DFT results

SiO2 in P6322, +2.25% shear strain between [11-20] and [1-100]
functional: DFT (PBEsol)
remark: doubtful: the cells may differ in a second way, such as a distortion that only some of them made, so their differences needn't come from the stated change
mean clamped-ion dielectric constant: 2.178
lab value: unstrained SiO2 (amorphous): electronic permittivity = 2.25

GaCuNa$_2$F$_6$ in C2/m, no. 12
functional: r2SCAN+D4
mean clamped-ion dielectric constant: 2.109
n$_{avg}$ (long-wavelength limit, mean over directions): 1.452

RbCsSe$_2$ in Pmc2$_1$, no. 26
functional: r2SCAN+D3(BJ)
mean clamped-ion dielectric constant: 4.003
n$_{avg}$ (long-wavelength limit, mean over directions): 2.001

LuNbO4 in Cmc21
functional: r2SCAN meta-GGA
mean clamped-ion dielectric constant: 4.712
n$_{avg}$ (long-wavelength limit, mean over directions): 2.171

Cs3RbAu2P2 in Pm, +3% biaxial strain in the (001) plane
functional: DFT (PBEsol)
remark: doubtful
mean clamped-ion dielectric constant: 7.247
n$_{avg}$ (long-wavelength limit, mean over directions): 2.692

NaBeN in P63/mmc
functional: DFT (PBEsol)
remark: doubtful
mean clamped-ion dielectric constant: 4.851
n$_{avg}$ (long-wavelength limit, mean over directions): 2.203

SnPt$_2$Ti$_2$Si in R3m, no. 160
functional: DFT (PBEsol)
remark: doubtful
mean clamped-ion dielectric constant: 19.38
n$_{avg}$ (long-wavelength limit, mean over directions): 4.402

Ag$_2$SrTe$_2$ in P$\bar{3}$m1, no. 164
functional: DFT (PBEsol)
remark: doubtful
mean clamped-ion dielectric constant: 9.876
n$_{avg}$ (long-wavelength limit, mean over directions): 3.143

Ca2CdTe2S in Immm, on the lattice of Ca2MgTe2S
functional: r2SCAN+D4
mean clamped-ion dielectric constant: 6.745
n$_{avg}$ (long-wavelength limit, mean over directions): 2.597

OsCs$_2$O$_2$F$_4$ in C2/m, no. 12
functional: r2SCAN meta-GGA
mean clamped-ion dielectric constant: 2.614
n$_{avg}$ (long-wavelength limit, mean over directions): 1.617

calcium trisulfide in Aea2, no. 41, -2.25% isotropic strain within the (001) plane
functional: r2SCAN meta-GGA
remark: doubtful
mean clamped-ion dielectric constant: 5.604
n$_{avg}$ (long-wavelength limit, mean over directions): 2.367

ScSb$_3$Ga$_4$O$_{12}$ in P2, no. 3
functional: DFT (PBEsol)
mean clamped-ion dielectric constant: 5.084
n$_{avg}$ (long-wavelength limit, mean over directions): 2.255